When In5N2As3 in R3m is calculated with r2SCAN+D3(BJ)-ATM, the computed band gap is 0.00 eV. When HfTiSe4 in Pc is calculated with DFT-PBEsol, the volume is 20.9 Å³ per atom. When BiSi3 in No. 229 (+2% (001) biaxial strain, out-of-plane dimension fixed) is calculated with DFT-PBEsol, the computed band gap is 0.00 eV. We ran DFT-PBE on Ga4PAsSb2 in No. 156 and found that its formation energy is -0.21 eV per atom.